Computed values

La2NiMnS6 (space group Fm-3m), at 7.5 GPa by PW91 -> magnetization M 0.3 μB per atom